Simulation summary

InAlP2 (P-4m2), Ag on In's site / DD-RSH-CAM / nearest-neighbour Ag–P distance, charge state -2 2.50 Å / distance of the Ag atom from the lattice site, charge -2 0.02 Å